Task: estimate the r²SCAN result for Mg14VSn in Amm2.
Answer: largest magnetic moment from the spin density integrated over an atomic sphere 3.00 Bohr magnetons

Q: What does r²SCAN give for AgTi2(PO4)3 in R-3c?
A: The average QTAIM atomic volume of Ag is 21.4 Å³, the average QTAIM atomic volume of Ti is 6.7 Å³, the average QTAIM atomic volume of P is 2.8 Å³ and the average QTAIM atomic volume of O is 15.4 Å³.

Task: estimate the r2SCAN+rVV10 result for ZrV2Te6 in C2/m.
Answer: ρ × λ (worst axis) 58.5 ×10⁻¹⁶ Ω m² and spin polarisation of the current -46 %

Task: estimate the r2SCAN+rVV10 result for La₃RuTe₂ in I4/mmm, tetragonal.
Answer: colour parameter L* 63, CIE a* 0.00, b* coordinate in CIELAB colour space -8 and CIELAB chroma C* 8

Q: What does HSE give for LaIrZnGe₂ in I-4m2, tetragonal?
A: The calculated band-gap energy is 0.00 eV.

Task: estimate the r2SCAN+U result for RbCaPuBr6 in P-31c.
Answer: number of electrons in occupied 4p states per Rb atom 6.0, band center ε_4p − E_VBM of occupied Rb states -9.93 eV, number of electrons in occupied 6d states per Pu atom 1.8, number of electrons in occupied 5f states per Pu atom 5.2, band center ε_5f − E_VBM of occupied Pu states -0.57 eV and number of electrons in occupied 4p states per Br atom 5.5

Q: What does r²SCAN give for VIrGa in P-62m, hexagonal?
A: The magnetic moment per atom is 0.00 μ_B/atom.

Q: What does r²SCAN give for Sc₅IrBi₂ in Pnma, orthorhombic?
A: The ΔHf is -0.80 eV/atom.

Task: estimate the r²SCAN result for Ni₂RuAl₃ in P4/mmm, tetragonal.
Answer: number of electrons in occupied 3d states per Ni atom 8.9, occupied Ni 3d band centre relative to EF -2.36 eV, number of electrons in occupied 4d states per Ru atom 7.7, occupied Ru 4d band centre relative to EF -2.48 eV, number of electrons in occupied 3p states per Al atom 2.2 and occupied Al 3p band centre relative to EF -4.35 eV

Task: estimate the r²SCAN result for Mg₁₄AlSi in Amm2, orthorhombic.
Answer: principal EFG component Vzz at the Al site 1.81 ×10²¹ V/m², quadrupole asymmetry parameter for aluminum 0.29, unsigned quadrupole coupling constant (QCC) of Al 6.41 MHz, highest NQR transition frequency for Al 1.89 MHz, principal EFG component Vzz at the Si site 0.74 ×10²¹ V/m² and quadrupole asymmetry parameter for silicon 0.34

Q: What does r2SCAN+rVV10 give for Zr₂As₅ in Cmcm, orthorhombic?
A: The absorption cross section per unit volume of a small sphere in water from 400 to 700 nm is 13 μm²/μm³ and the absorption cross section per unit volume of a small sphere in water from 700 to 1350 nm is 4.6 μm²/μm³.

Q: What does r2SCAN+rVV10 give for Cs₂ReI₄Cl₂ in C2/m, monoclinic?
A: The spacing between the uppermost valence band and the next one of like spin is 0.02 eV.

Q: What does HSE give for C₈H₁₄O₄ in P2₁/c, monoclinic?
A: The calculated minimum vertical gap between the valence and conduction bands is 6.98 eV and the calculated electronic band gap Eg with SOC included is 6.98 eV.

Task: estimate the r2SCAN+rVV10 shifted to the HSE06 gap result for Rb2GdYSe4 in P-3m1.
Answer: optical absorption edge at 1 μm⁻¹ (direct transitions only) 3.21 eV, calculated blueshift of the absorption onset from the bandgap 0.42 eV, optical absorption edge at 10 μm⁻¹ (direct transitions only) 3.51 eV, direct absorption coefficient at 589 nm 0.00 per μm and η_max of an ideal 0.5 μm thick solar cell (direct transitions only) 3.4 %

Q: What does r²SCAN give for YAlGe₂ in I4/mmm, tetragonal?
A: The interband contribution to ε2 at 0.5 eV is 37, the interband contribution to ε2 at 0.75 eV is 39, the interband contribution to ε2 at 1 eV is 24, the interband contribution to ε2 at 1.25 eV is 20, the interband contribution to ε2 at 1.5 eV is 18 and the interband contribution to ε2 at 2 eV is 24.

Task: estimate the r2SCAN+rVV10 result for TaTcS₄ in Pm, monoclinic.
Answer: mh* (11° from a) 0.65 m_0, hole mass along the b-axis 0.93 m_0 and hole effective mass at 11° from the normal to the ab plane 1.7 m_0